crystal; symmetry; case; functional; remark; result; lab value
monoclinic C5H8N4O4; Cc; at 4 GPa; SevenNet-0+D3(BJ) (machine-learned potential); doubtful: it relaxed to a cell whose proportions differ from the given one's by over 8%; lowest optical phonon frequency at Γ (imaginary shown as negative) 73.34 1/cm; -
tetragonal beryllium cadmium mercury selenide Be2CdHgSe4; I-42m; -; PET-OMAD-S (machine-learned potential); -; "elastic constant C44 34.98 GPa; VRH Poisson's ratio 0.314; polycrystalline longitudinal sound velocity 3.995 km/s; transverse sound velocity v_t of the polycrystalline aggregate 2.082 km/s; Debye temperature (elastic) 247.4 K"; -
cubic NbRh4Al intermetallic; F-43m; -; r2SCAN meta-GGA; -; ΔH_f -0.26 eV/atom; -
orthorhombic C2N2O; Cmce; -; rVV10; -; calculated band gap 4.53 eV; -
BaFeS2O8; P-3m1; -0.75% uniaxial strain along [0001]; DFT (PBEsol); -; magnetic moment 0.33 μ_B/atom; -
Pt8Cu; I4/mmm; -; HISS; -; calculated band gap 0.00 eV; -
monoclinic MgHgZn8Se6Te4; C2; -; r2SCAN meta-GGA; doubtful; hole conductivity effective mass (directional harmonic mean) 0.263 m0; -
triclinic Sn3Ge3Cl16; P1; +3% uniaxial strain along [100]; rVV10; -; "hole conductivity effective mass (directional harmonic mean) 1.419 m0; total energy per atom referenced to zero strain 2.029 meV atom⁻¹; applied uniaxial stress (σ > 0 for tension) 0.799 GPa"; -
CuIn6Sb2; P-6; -; r2SCAN meta-GGA; -; "ρ 7.084 g/cc; mean distance to the closest neighbouring atom 2.877 angstrom"; -
rhombohedral Ni3PtCu intermetallic; R3m; at 2.5 GPa; r2SCAN meta-GGA; -; magnetic moment 0.47 μ_B/atom; -
monoclinic Hf2TeSH2Br2; Pm; -; RPA@r2SCAN; -; ΔH_f -1.19 eV/atom; -
ilmenite-type calcium stannate; -; -4.5% biaxial strain in the (0001) plane; TASK; doubtful; hole conductivity effective mass (directional harmonic mean) 2.677 m0; -
trigonal HgMnSeTe; P3m1; -; SevenNet-0 (machine-learned potential); -; compression modulus 43 GPa; -
tungsten molybdenum sulfide WMoS4; -; sheet; HSE06 hybrid DFT; -; calculated smallest valence-to-conduction band gap at the same k-point 2.204 eV; -
C4H6N2S2Sn; Pmmn; at 1 GPa; HSE06+D3; -; calculated band gap 4.97 eV; -
tetragonal scandium titanium phosphide ScTiP2; P4/mmm; -; PET-OMAD-S (machine-learned potential); -; lowest optical phonon frequency at Γ (imaginary shown as negative) 142.5 1/cm; -
tetragonal bilayer strontium ruthenate; -; -0.8% biaxial strain in the (001) plane; DFT (PBEsol); doubtful; "total energy per atom referenced to zero strain -0.687 meV atom⁻¹; average in-plane stress (tensile positive) 1.093 GPa"; -
RuCoCu2Al6; P3m1; -; SevenNet-0 (machine-learned potential); -; lowest optical phonon frequency at Γ (imaginary shown as negative) 68.03 1/cm; -
MnAl; P4/mmm; spins parallel; HSEsol; -; "average DOS within approximately ±0.4 eV of the Fermi level 0.453 states/eV per atom; spin polarization near E_F -45.65 %; highest spin moment of any atom 3.398 Bohr magnetons"; MnAl (τ, P4/mmm): ordered moment = 1.94 μB (for Mn)
Ti4Si3Ge; P2/m; +1.5% uniaxial strain along [100]; PET-OMAD-S (machine-learned potential); -; "total energy per atom referenced to zero strain 0.256 meV atom⁻¹; applied uniaxial stress (σ > 0 for tension) 0.488 GPa"; -
inverse perovskite Ti3InN; -; +1% biaxial strain in the (001) plane; DFT (PBEsol); -; average volume per atom 14.4 A^3/atom; -
tetragonal Ti4CrMoPt2 intermetallic; P4/mmm; -; HSE06 hybrid DFT; -; calculated band gap 0.00 eV; -
tetragonal Hf2MnIn intermetallic; P4/mmm; -; vdW-DF2; -; ΔH_f -0.13 eV/atom; -
cubic LiPtNiGa intermetallic; F-43m; -; PET-OMat-S (machine-learned potential); without LO-TO splitting; highest Γ-point phonon frequency 441 1/cm; -